DFT results

Within r2SCAN+rVV10, a C atom (in C4F6; bonded to 2 F and C, and to N of the surface; one of 2 alike) of reacted hexafluorobutadiene (turned into C4H4F6N2 (with H4N2 from the slab, on Si)) on Si(100)-2×1 surface saturated with H–Si–Si–NH2 dimers, all oriented the same way within a row (at a coverage of 0.85/nm²) (remark: other products may be lower) is found to have a shortest C–F bond of 1.37 Å, a d_max(C–F) of 1.39 Å, a C–C bond length of 1.54 Å, a bond length between adsorbate C and surface N of 1.40 Å and a vertical distance above the highest heavy atom of the adsorbate-free surface of 1.0 Å.